Relaxed structures from a DFT study of C on Si's site near the interface of SiO2 on the polar faces of 4H-SiC (model 3)

They can include metastable forms and reference structures, such as a clean host or a free molecule. Learned potentials proposed many of the starting structures, and made any amorphous part.

A periodic cell (C92H8O62Si118, charge -4), relaxed in r2SCAN:
280
Lattice="11.0972 0 0 -0.4268 11.089 0 -0.2774 0.1456 26.3739" pbc="T T T"
C 4.107 4.49 0.577
C 3.261 7.481 0.566
C 8.024 0.781 0.66
C 5.014 1.519 0.691
C 1.944 2.179 0.74
C 10.118 3.004 0.726
C 7.125 3.763 0.659
C 1.139 5.215 0.73
C 5.501 9.637 0.671
C 0.026 0.043 0.755
C 9.281 5.962 0.787
C 6.298 6.706 0.758
C 0.32 8.169 0.792
C 8.496 8.971 0.823
C 2.409 10.406 0.844
Si 3.699 2.75 1.218
Si 2.854 5.735 1.25
Si 9.758 1.257 1.278
Si 6.729 2.017 1.306
Si 0.715 3.494 1.337
Si 8.837 4.234 1.325
Si 5.834 4.978 1.297
Si 8.012 7.195 1.349
Si 4.995 7.938 1.299
Si 4.186 10.875 1.289
Si -0.116 6.447 1.368
Si 2.025 8.649 1.375
Si 10.215 9.44 1.415
Si 7.16 10.184 1.37
Si 1.614 0.541 1.622
C 3.717 2.758 3.15
C 9.723 1.269 3.204
C 6.724 2.016 3.193
C 0.741 3.493 3.228
C 8.848 4.23 3.215
C 5.852 4.972 3.187
C 2.878 5.726 3.168
C 8.011 7.208 3.232
C 5.007 7.936 3.199
C 7.161 10.157 3.244
C 4.164 10.882 3.198
C -0.105 6.452 3.25
C 2.035 8.658 3.259
C 10.17 9.42 3.286
C 1.609 0.54 3.409
Si 6.296 0.298 3.842
Si 8.435 2.507 3.836
Si 5.438 3.247 3.818
Si 2.46 3.996 3.82
Si 7.571 5.465 3.838
Si 4.585 6.209 3.826
Si 3.351 1.046 3.885
Si 0.31 1.788 3.91
Si 10.561 4.729 3.857
Si 1.608 6.939 3.866
Si 9.723 7.69 3.885
Si 6.724 8.427 3.855
Si 3.741 9.166 3.855
Si 0.769 9.88 3.945
Si 8.876 10.646 3.878
C 6.322 0.294 5.744
C 8.459 2.51 5.739
C 5.465 3.256 5.721
C 2.483 3.999 5.731
C 7.6 5.477 5.737
C 4.608 6.216 5.729
C 3.348 1.045 5.771
C 0.342 1.786 5.793
C 10.592 4.738 5.758
C 1.63 6.949 5.765
C 9.738 7.694 5.777
C 6.744 8.428 5.75
C 3.759 9.171 5.757
C 0.779 9.9 5.819
C 8.89 10.648 5.774
Si 1.63 0.55 6.416
Si 9.731 1.284 6.394
Si 6.74 2.024 6.358
Si 3.76 2.772 6.375
Si 0.776 3.511 6.392
Si 8.878 4.241 6.367
Si 5.885 4.981 6.355
Si 2.905 5.718 6.381
Si -0.081 6.463 6.399
Si 8.024 7.198 6.38
Si 5.031 7.935 6.377
Si 2.055 8.67 6.417
Si 10.16 9.412 6.424
Si 7.172 10.148 6.381
Si 4.184 10.892 6.389
C 6.721 2.013 8.243
C 5.861 4.983 8.244
C 1.603 0.545 8.313
C 9.715 1.275 8.273
C 3.733 2.767 8.259
C 0.76 3.508 8.282
C 8.869 4.241 8.251
C 2.878 5.722 8.274
C -0.095 6.469 8.292
C 8.01 7.197 8.267
C 5.006 7.932 8.269
C 2.03 8.67 8.31
C 10.144 9.412 8.319
C 7.152 10.138 8.273
C 4.155 10.885 8.275
Si 7.151 3.748 8.85
Si 10.984 0.052 8.95
Si 8.005 0.779 8.883
Si 5.002 1.526 8.883
Si 2.035 2.276 8.931
Si 10.143 2.998 8.894
Si 4.149 4.486 8.897
Si 1.174 5.233 8.929
Si 9.294 5.971 8.899
Si 6.299 6.709 8.884
Si 3.3 7.44 8.936
Si 8.437 8.911 8.935
Si 5.436 9.657 8.902
Si 2.451 10.392 8.941
Si 0.326 8.185 8.968
C 7.142 3.749 10.716
C 7.992 0.767 10.758
C 4.981 1.523 10.763
C 2.027 2.278 10.83
C 10.134 2.985 10.774
C 4.129 4.488 10.783
C 1.158 5.232 10.824
C 9.294 5.973 10.784
C 6.293 6.713 10.763
C 3.279 7.441 10.84
C 8.432 8.899 10.845
C 5.419 9.653 10.79
C 0.314 8.19 10.897
C 2.429 10.391 10.851
C 10.536 11.143 10.86
Si 6.705 2.015 11.311
Si 8.863 4.237 11.344
Si 5.852 4.982 11.331
Si 0.729 3.506 11.443
Si 5 7.924 11.415
Si 7.135 10.137 11.408
Si 4.146 10.892 11.433
Si 1.582 0.559 11.461
Si 9.657 1.289 11.466
Si 3.749 2.773 11.473
Si 2.857 5.712 11.481
Si -0.111 6.45 11.504
Si 7.999 7.153 11.457
Si 10.125 9.425 11.534
Si 2.024 8.675 11.551
C 6.704 1.994 13.117
C 5.837 4.995 13.144
C 8.89 4.245 13.162
C 1.576 0.592 13.342
C 0.72 3.515 13.307
C 5.006 7.904 13.285
C 7.119 10.115 13.275
C 4.151 10.895 13.332
C 9.615 1.302 13.412
C 3.792 2.783 13.397
C 2.861 5.712 13.379
C -0.102 6.445 13.419
C 8.001 7.11 13.379
C 2.039 8.69 13.541
C 10.126 9.442 13.482
Si 6.301 0.336 13.806
Si 3.315 1.074 13.937
Si 0.249 1.834 13.882
Si 8.26 2.659 13.906
Si 5.616 3.3 13.905
Si 7.521 5.258 13.915
Si 4.6 6.156 13.866
Si 6.72 8.359 13.863
Si 10.511 4.7 13.972
Si 9.693 7.659 14.043
Si 3.825 9.166 14.02
Si 8.76 10.646 14.018
Si 2.434 3.967 14.071
Si 1.598 6.905 14.118
Si 0.753 9.996 14.086
C 7.129 3.727 15.129
O 6.438 0.532 15.42
O 0.079 1.902 15.532
O 4.794 6.02 15.482
H 9.669 7.638 15.522
O 6.684 8.267 15.488
O 3.242 0.974 15.573
O 2.289 3.892 15.626
O 10.236 4.607 15.574
O 4.211 9.166 15.647
O 8.44 10.597 15.641
O 0.841 10.331 15.731
O 1.553 6.84 15.773
H 7.147 3.735 16.212
Si 5.547 8.763 16.531
Si 7.127 11.12 16.492
Si 2.138 0.359 16.564
C 0.513 2.496 16.624
Si 4.7 6.053 17.086
Si 10.446 4.288 17.2
O 8.067 1.264 17.324
O 1.305 1.67 17.281
Si 1.707 6.224 17.293
O 6.308 9.964 17.317
O 5.2 7.547 17.533
O 3.226 5.814 17.617
O 5.609 4.904 17.743
O 0.781 4.988 17.704
O 9.573 5.697 17.827
O 2.465 10.781 17.801
O 9.447 3.192 17.867
O 1.509 7.475 18.357
Si 8.273 2.191 18.647
O 7.251 3.427 19.053
Si 5.812 4.115 19.142
Si 9.582 6.255 19.317
O 4.554 3.116 19.443
Si 2.545 10.541 19.39
O 6.935 1 19.476
O 10.378 7.676 19.604
Si 0.847 8.084 19.696
O 3.858 9.618 19.68
O 9.351 1.678 19.79
O 8.067 6.581 19.806
O 1.204 9.688 19.777
O 3.08 0.911 20.122
O 10.286 5.134 20.298
O 5.85 5.218 20.343
O 5.862 7.854 20.466
Si 3.97 2.191 20.65
Si 6.741 6.518 20.7
Si 4.823 9.031 20.86
Si 6.514 0.738 20.974
O 1.391 7.527 21.14
Si 9.212 1.684 21.372
O 5.703 10.274 21.396
O 5.212 1.599 21.481
O 3.091 3.123 21.656
Si 10.424 4.517 21.77
O 7.75 1.246 21.924
O 9.61 3.14 21.948
O 3.803 8.348 21.935
O 10.229 0.599 22.021
O 3.038 5.783 22.055
O 0.852 4.307 22.247
Si 2.571 7.335 22.228
O 7.193 6.364 22.265
Si 2.447 4.337 22.504
O 9.723 5.547 22.796
O 8.723 9.612 23.254
Si 8.295 5.973 23.372
Si 9.504 11.021 23.446
O 2.088 7.608 23.793
O 2.748 4.224 24.116
O -0.141 10.941 24.151
O 8.654 7.253 24.277
O 7.767 4.894 24.433
Si 8.048 8.714 24.419
O 9.035 0.808 24.46
O 6.441 8.601 24.52
O 5.288 4.124 24.589
O 7.152 2.421 24.656
O 3.965 9.123 24.672
O 5.968 11.089 24.654
O 4.115 6.415 24.754
Si 3.187 7.733 25.036
Si 3.928 4.826 25.084
Si 7.597 0.98 25.182
Si 6.768 3.874 25.179
Si 5.388 9.67 25.2
Si 0.804 0.37 25.579
O 1.327 1.953 25.688
O 8.538 9.401 25.789
O 1.74 10.543 25.791
H 4.744 1.642 25.965
H 9.873 3.17 26.002
H 0.795 5.352 26.006
H 6.049 6.854 26.038
H 9.032 6.124 26.072
H 0.036 8.332 26.068

A periodic cell (C92H8O62Si118, charge -3, net moment 1 μB), relaxed in r2SCAN:
280
Lattice="11.0972 0 0 -0.4268 11.089 0 -0.2774 0.1456 26.3739" pbc="T T T"
C 4.108 4.494 0.585
C 3.268 7.482 0.58
C 0.03 0.048 0.745
C 8.027 0.785 0.661
C 5.018 1.521 0.69
C 1.949 2.182 0.742
C 10.122 3.007 0.72
C 7.122 3.763 0.664
C 1.146 5.217 0.732
C 5.506 9.639 0.671
C 9.287 5.964 0.782
C 6.303 6.708 0.757
C 0.327 8.17 0.786
C 8.502 8.979 0.819
C 2.41 10.408 0.834
Si 3.705 2.751 1.223
Si 9.762 1.261 1.272
Si 6.731 2.017 1.309
Si 0.718 3.496 1.333
Si 8.84 4.235 1.317
Si 5.837 4.981 1.298
Si 2.857 5.737 1.258
Si 8.02 7.199 1.343
Si 5.002 7.941 1.301
Si 4.189 10.876 1.285
Si -0.111 6.449 1.364
Si 2.029 8.652 1.373
Si 10.222 9.442 1.407
Si 7.163 10.187 1.369
Si 1.619 0.542 1.616
C 9.728 1.268 3.197
C 6.726 2.015 3.192
C 3.721 2.755 3.151
C 0.745 3.491 3.225
C 8.852 4.229 3.208
C 5.855 4.971 3.185
C 2.883 5.723 3.172
C -0.1 6.451 3.245
C 8.016 7.206 3.225
C 5.012 7.933 3.198
C 7.166 10.153 3.24
C 4.167 10.88 3.194
C 2.039 8.656 3.256
C 10.177 9.418 3.279
C 1.615 0.537 3.403
Si 6.298 0.295 3.836
Si 8.436 2.504 3.829
Si 5.44 3.244 3.817
Si 2.461 3.992 3.822
Si 7.575 5.462 3.834
Si 4.588 6.205 3.827
Si 3.352 1.04 3.882
Si 0.313 1.784 3.903
Si 10.563 4.728 3.853
Si 1.61 6.936 3.864
Si 9.726 7.687 3.878
Si 6.728 8.422 3.851
Si 3.743 9.162 3.852
Si 0.773 9.877 3.94
Si 8.881 10.642 3.872
C 6.314 0.284 5.735
C 8.451 2.5 5.73
C 5.456 3.245 5.717
C 2.474 3.988 5.729
C 7.59 5.464 5.731
C 4.599 6.203 5.726
C 6.735 8.416 5.744
C 3.342 1.034 5.767
C 0.334 1.776 5.784
C 10.583 4.727 5.75
C 1.623 6.936 5.76
C 9.731 7.683 5.768
C 3.753 9.158 5.751
C 0.775 9.889 5.811
C 8.883 10.638 5.763
Si 1.625 0.54 6.407
Si 9.726 1.275 6.388
Si 6.737 2.012 6.353
Si 3.755 2.763 6.372
Si 0.768 3.502 6.388
Si 8.873 4.231 6.361
Si 5.879 4.971 6.354
Si 2.901 5.707 6.379
Si -0.086 6.452 6.393
Si 8.018 7.187 6.375
Si 5.026 7.921 6.375
Si 2.054 8.656 6.41
Si 10.158 9.403 6.413
Si 7.168 10.139 6.371
Si 4.184 10.88 6.381
C 6.734 2.007 8.235
C 8.878 4.233 8.241
C 5.872 4.971 8.239
C 1.616 0.537 8.298
C 9.728 1.27 8.261
C 3.744 2.76 8.252
C 0.767 3.5 8.276
C 2.893 5.709 8.27
C -0.084 6.46 8.281
C 8.021 7.188 8.257
C 5.017 7.916 8.263
C 2.044 8.656 8.299
C 10.159 9.406 8.297
C 7.165 10.131 8.253
C 4.171 10.873 8.261
Si 8.022 0.77 8.874
Si 5.016 1.518 8.872
Si 2.049 2.268 8.922
Si 10.149 2.993 8.896
Si 7.164 3.743 8.856
Si 4.167 4.478 8.905
Si 1.189 5.226 8.922
Si 9.305 5.96 8.9
Si 6.314 6.694 8.887
Si 3.313 7.423 8.938
Si 8.454 8.908 8.918
Si 5.456 9.64 8.888
Si 2.465 10.38 8.926
Si 10.571 11.134 8.939
Si 0.338 8.18 8.956
C 8.023 0.758 10.743
C 5.006 1.508 10.743
C 7.166 3.743 10.718
C 2.051 2.273 10.817
C 10.146 2.985 10.775
C 4.16 4.477 10.795
C 1.181 5.229 10.812
C 9.316 5.962 10.777
C 6.32 6.694 10.759
C 3.301 7.416 10.848
C 8.467 8.902 10.805
C 5.455 9.628 10.766
C 2.458 10.377 10.822
C -0.532 11.141 10.842
C 0.339 8.19 10.875
Si 6.733 2.005 11.293
Si 1.613 0.546 11.441
Si 0.743 3.505 11.417
Si 8.872 4.236 11.383
Si 5.891 4.969 11.374
Si 8.03 7.161 11.446
Si 5.032 7.898 11.41
Si 7.171 10.123 11.388
Si 4.183 10.864 11.388
Si 9.687 1.283 11.466
Si 3.776 2.756 11.459
Si 2.875 5.681 11.496
Si -0.093 6.455 11.483
Si 2.047 8.665 11.533
Si 10.15 9.423 11.521
C 6.728 1.968 13.086
C 8.895 4.234 13.203
C 5.865 4.964 13.191
C 1.621 0.573 13.315
C 0.72 3.517 13.276
C 8.036 7.147 13.303
C 5.028 7.867 13.278
C 7.153 10.102 13.253
C 4.2 10.846 13.258
C 9.652 1.288 13.409
C 3.809 2.743 13.391
C 2.858 5.649 13.449
C -0.081 6.462 13.38
C 2.069 8.676 13.508
C 10.162 9.448 13.475
Si 6.332 0.309 13.76
Si 6.758 8.338 13.832
Si 3.383 1 13.877
Si 0.283 1.816 13.862
Si 8.269 2.627 13.93
Si 5.667 3.254 13.932
Si 10.507 4.738 13.949
Si 4.629 6.119 13.885
Si 2.411 3.858 13.991
Si 9.693 7.663 14
Si 3.856 9.137 13.987
Si 8.79 10.643 14.007
Si 7.543 5.26 14.074
Si 1.599 6.917 14.105
Si 0.793 9.989 14.075
C 7.117 3.547 15.166
O 6.42 0.46 15.381
O 3.466 0.789 15.492
O 0.285 2.016 15.497
O 4.742 5.973 15.509
H 9.665 7.633 15.479
O 6.702 8.259 15.463
O 2.18 3.436 15.614
O 10.317 4.811 15.556
O 4.22 9.13 15.62
O 8.46 10.639 15.638
O 0.944 10.323 15.716
O 1.571 6.911 15.765
H 7.179 3.608 16.243
C 1.235 2.625 16.253
Si 2.342 0.289 16.528
Si 5.56 8.741 16.499
Si 7.111 11.088 16.45
O 1.752 1.716 17.128
Si 4.667 6.067 17.105
Si 10.25 4.687 17.211
Si 1.669 6.365 17.311
O 6.317 9.935 17.303
O 7.915 1.225 17.391
O 5.201 7.546 17.529
O 0.713 5.128 17.615
O 3.17 5.86 17.613
O 9.626 3.394 17.774
O 5.538 4.899 17.79
O 9.502 6.071 17.838
O 2.581 10.677 17.806
O 1.463 7.569 18.41
Si 7.792 1.829 18.855
O 7.111 3.285 19.06
Si 5.741 4.12 19.182
Si 9.545 6.462 19.387
Si 2.559 10.569 19.407
O 4.482 3.153 19.535
O 6.66 0.831 19.599
O 10.327 7.873 19.689
O 9.115 1.567 19.755
Si 0.814 8.192 19.756
O 3.856 9.665 19.8
O 1.199 9.777 19.825
O 8.04 6.686 19.924
O 3.042 0.95 20.108
O 10.309 5.307 20.276
O 5.877 5.218 20.37
O 5.797 7.871 20.525
Si 3.877 2.214 20.712
Si 6.693 6.552 20.77
Si 4.765 9.023 20.978
Si 6.363 0.696 21.178
O 1.337 7.596 21.19
Si 9.13 1.703 21.344
O 5.088 1.602 21.599
O 5.627 10.245 21.617
O 2.981 3.123 21.709
Si 10.369 4.577 21.705
O 9.543 3.195 21.763
O 7.665 1.296 21.947
O 10.162 0.655 22.012
O 3.75 8.323 22.023
O 2.942 5.788 22.075
O 0.76 4.326 22.274
O 7.091 6.395 22.343
Si 2.495 7.34 22.284
Si 2.352 4.35 22.546
O 9.625 5.543 22.757
O 8.727 9.637 23.252
Si 8.238 5.992 23.397
Si 9.494 11.055 23.441
O 2.035 7.604 23.855
O 2.692 4.244 24.15
O -0.14 10.995 24.124
O 8.657 7.271 24.279
Si 8.053 8.733 24.416
O 9.023 0.83 24.459
O 7.733 4.916 24.469
O 6.446 8.616 24.514
O 5.256 4.111 24.593
O 7.138 2.43 24.657
O 3.96 9.119 24.684
O 5.957 11.101 24.657
O 4.1 6.416 24.754
Si 3.904 4.83 25.091
Si 3.178 7.734 25.057
Si 7.587 0.991 25.188
Si 6.739 3.876 25.188
Si 5.386 9.674 25.199
Si 0.811 0.382 25.568
O 1.344 1.96 25.69
O 8.54 9.419 25.787
O 1.739 10.544 25.78
H 4.746 1.648 25.964
H 9.881 3.175 25.996
H 0.812 5.355 26.008
H 6.049 6.855 26.036
H 9.042 6.126 26.067
H 0.047 8.331 26.063

A periodic cell (C92H8O62Si118), relaxed in r2SCAN:
280
Lattice="11.0972 0 0 -0.4268 11.089 0 -0.2774 0.1456 26.3739" pbc="T T T"
C 4.121 4.501 0.603
C 3.271 7.489 0.574
C 0.037 0.058 0.741
C 8.03 0.793 0.661
C 5.028 1.532 0.693
C 1.958 2.19 0.746
C 10.129 3.018 0.72
C 7.134 3.77 0.665
C 1.153 5.227 0.738
C 5.504 9.651 0.663
C 9.296 5.974 0.781
C 6.311 6.715 0.751
C 0.332 8.18 0.784
C 8.509 8.986 0.813
C 2.415 10.416 0.835
Si 3.715 2.758 1.232
Si 9.771 1.269 1.267
Si 6.737 2.033 1.302
Si 0.725 3.504 1.33
Si 8.848 4.249 1.312
Si 5.849 4.987 1.297
Si 2.864 5.746 1.259
Si 8.028 7.209 1.338
Si 5.01 7.946 1.29
Si 4.188 10.891 1.276
Si -0.106 6.463 1.36
Si 2.029 8.663 1.366
Si 10.228 9.452 1.401
Si 7.172 10.189 1.359
Si 1.624 0.55 1.615
C 9.731 1.283 3.194
C 6.729 2.029 3.192
C 3.724 2.768 3.161
C 0.749 3.506 3.224
C 8.856 4.244 3.207
C 5.861 4.987 3.188
C 2.886 5.738 3.172
C -0.096 6.467 3.245
C 8.018 7.224 3.224
C 5.01 7.949 3.189
C 7.166 10.171 3.232
C 4.171 10.896 3.193
C 2.041 8.673 3.254
C 10.178 9.433 3.278
C 1.616 0.55 3.405
Si 6.303 0.306 3.844
Si 8.442 2.517 3.832
Si 5.439 3.263 3.816
Si 2.461 4.009 3.824
Si 7.579 5.482 3.832
Si 4.586 6.223 3.826
Si 6.725 8.44 3.843
Si 3.346 1.055 3.882
Si 0.313 1.8 3.903
Si 10.567 4.744 3.856
Si 1.612 6.952 3.867
Si 9.728 7.704 3.875
Si 3.745 9.177 3.856
Si 0.769 9.893 3.941
Si 8.881 10.66 3.868
C 6.305 0.304 5.74
C 8.442 2.521 5.732
C 5.448 3.265 5.717
C 2.468 4.01 5.73
C 7.583 5.484 5.729
C 4.593 6.227 5.725
C 6.727 8.438 5.738
C 3.334 1.054 5.77
C 0.326 1.796 5.784
C 10.578 4.748 5.751
C 1.616 6.961 5.761
C 9.725 7.704 5.767
C 3.744 9.183 5.753
C 0.765 9.911 5.815
C 8.873 10.657 5.763
Si 5.872 4.994 6.348
Si 1.616 0.562 6.407
Si 9.719 1.294 6.384
Si 6.729 2.032 6.352
Si 3.748 2.783 6.37
Si 0.764 3.523 6.385
Si 8.87 4.252 6.356
Si 2.893 5.731 6.375
Si -0.09 6.474 6.389
Si 8.013 7.21 6.367
Si 5.02 7.947 6.371
Si 2.046 8.681 6.411
Si 10.148 9.425 6.413
Si 7.16 10.159 6.373
Si 4.176 10.903 6.386
C 6.73 2.03 8.236
C 8.88 4.258 8.239
C 5.872 4.997 8.235
C 1.613 0.564 8.303
C 9.725 1.291 8.261
C 3.743 2.783 8.252
C 0.771 3.523 8.275
C 2.892 5.737 8.266
C -0.082 6.485 8.28
C 8.021 7.214 8.251
C 5.019 7.949 8.26
C 2.042 8.69 8.301
C 10.152 9.431 8.306
C 7.163 10.155 8.263
C 4.167 10.903 8.271
Si 7.165 3.765 8.84
Si 10.997 0.07 8.937
Si 8.02 0.796 8.872
Si 5.013 1.547 8.881
Si 2.051 2.294 8.925
Si 10.156 3.015 8.88
Si 4.162 4.501 8.891
Si 1.19 5.249 8.917
Si 9.307 5.99 8.883
Si 6.314 6.725 8.871
Si 3.316 7.456 8.922
Si 8.448 8.927 8.922
Si 5.45 9.673 8.895
Si 2.464 10.414 8.931
Si 0.338 8.206 8.95
C 8.02 0.789 10.75
C 7.172 3.769 10.705
C 6.323 6.732 10.749
C 5.006 1.547 10.765
C 2.058 2.3 10.832
C 10.161 3.008 10.76
C 4.157 4.505 10.779
C 1.188 5.253 10.816
C 9.325 5.996 10.767
C 3.31 7.459 10.824
C 8.457 8.92 10.835
C 5.448 9.675 10.785
C 2.459 10.421 10.838
C -0.106 0.079 10.853
C 0.344 8.22 10.874
Si 6.732 2.038 11.296
Si 8.89 4.26 11.319
Si 5.882 5.001 11.312
Si 9.686 1.314 11.445
Si 0.757 3.525 11.425
Si 8.03 7.172 11.437
Si 5.03 7.941 11.399
Si 7.163 10.16 11.396
Si 4.174 10.914 11.424
Si 1.611 0.582 11.455
Si 3.775 2.796 11.483
Si 2.889 5.73 11.471
Si -0.078 6.484 11.469
Si 2.059 8.704 11.51
Si 10.15 9.446 11.512
C 6.733 2.018 13.107
C 8.923 4.274 13.143
C 5.87 5.01 13.128
C 0.743 3.533 13.302
C 5.043 7.917 13.274
C 7.151 10.143 13.272
C 4.182 10.916 13.329
C 1.605 0.611 13.358
C 9.649 1.331 13.4
C 3.812 2.808 13.44
C 2.896 5.731 13.38
C -0.056 6.489 13.387
C 8.035 7.13 13.362
C 2.083 8.727 13.469
C 10.15 9.468 13.469
Si 6.329 0.362 13.793
Si 6.756 8.38 13.843
Si 0.282 1.847 13.86
Si 8.292 2.683 13.877
Si 5.65 3.324 13.894
Si 10.553 4.753 13.885
Si 7.548 5.287 13.885
Si 4.641 6.169 13.858
Si 3.35 1.084 13.957
Si 9.723 7.686 14.015
Si 3.863 9.179 13.998
Si 0.788 9.989 14.043
Si 8.79 10.681 14.007
Si 2.441 3.999 14.102
Si 1.657 6.973 14.052
C 7.171 3.755 15.119
O 6.457 0.579 15.413
O 10.268 4.749 15.522
O 4.866 5.988 15.474
H 9.708 7.656 15.5
O 6.743 8.298 15.468
O 3.28 0.929 15.602
O 0.007 1.962 15.556
O 2.18 3.936 15.647
O 4.24 9.145 15.638
O 1.682 7.079 15.708
O 0.9 10.236 15.705
O 8.483 10.712 15.65
H 7.169 3.757 16.204
Si 5.589 8.75 16.509
Si 7.125 11.122 16.468
Si 2.243 0.177 16.56
C 0.432 2.177 16.732
Si 10.609 4.686 17.073
Si 4.769 6.049 17.075
Si 1.859 6.581 17.238
O 1.266 1.385 17.292
O 6.324 9.968 17.297
O 7.944 1.218 17.482
O -0.125 3.073 17.471
O 5.321 7.52 17.518
O 0.763 5.484 17.62
O 3.27 5.933 17.584
O 5.549 4.834 17.788
O 2.533 10.655 17.839
O 9.418 5.292 17.995
O 1.685 7.754 18.355
Si 7.599 1.662 18.979
O 7.008 3.159 19.056
Si 5.673 4.064 19.203
Si 9.6 6.107 19.416
O 10.444 7.509 19.424
Si 2.493 10.492 19.451
O 4.419 3.105 19.594
O 6.54 0.641 19.674
Si 0.843 8.111 19.695
O 8.991 1.626 19.812
O 3.784 9.574 19.843
O 1.095 9.729 19.835
O 8.107 6.494 19.888
O 2.988 0.883 20.125
O 10.376 5.04 20.372
O 5.87 5.171 20.368
O 5.865 7.83 20.458
Si 6.732 6.49 20.738
Si 3.815 2.138 20.762
Si 4.741 8.884 20.97
O 1.313 7.533 21.148
Si 6.261 0.55 21.28
Si 9.027 1.658 21.424
O 5.017 1.506 21.646
O 5.531 10.108 21.701
O 2.918 3.015 21.772
O 9.361 3.143 21.929
Si 10.332 4.43 21.865
O 10.126 0.633 22.001
O 7.584 1.156 21.991
O 3.775 8.084 21.978
O 2.768 5.653 22.101
O 7.133 6.379 22.309
Si 2.439 7.23 22.277
O 0.677 4.073 22.472
Si 2.28 4.211 22.644
O 9.654 5.549 22.789
O 8.743 9.626 23.253
Si 8.249 5.994 23.405
Si 9.507 11.043 23.448
O 2.013 7.586 23.838
O -0.12 11.015 24.113
O 2.695 4.166 24.225
O 8.654 7.272 24.287
Si 8.055 8.735 24.417
O 9.031 0.823 24.46
O 7.736 4.922 24.471
O 6.448 8.619 24.515
O 5.264 4.109 24.607
O 7.155 2.433 24.652
O 4.07 6.394 24.743
O 3.961 9.104 24.662
O 5.957 11.106 24.654
Si 3.165 7.726 25.032
Si 3.909 4.813 25.11
Si 7.593 0.992 25.182
Si 6.751 3.876 25.186
Si 5.379 9.676 25.181
Si 0.826 0.394 25.561
O 1.364 1.969 25.699
O 8.546 9.428 25.785
O 1.751 10.552 25.783
H 4.756 1.661 25.968
H 9.887 3.187 25.996
H 0.822 5.367 26.012
H 6.054 6.858 26.03
H 9.053 6.136 26.066
H 0.053 8.338 26.06
